formula & space group & method & remark & mixing enthalpy with respect to I4/mmm VNi3 and I4/mmm VCu3 [meV per atom] \\
\hline
V2CuNi5 & #65 & LDA & doubtful: it includes the strain energy of another functional's geometry & -0.680 \\